Calculated properties

Within LAK, W6Si3CN2 (P2) (remark: doubtful: it includes the strain energy of another functional's geometry) is found to have a mixing enthalpy with respect to Pmm2 W2SiN and Pmm2 W2SiC of -13.89 meV atom⁻¹.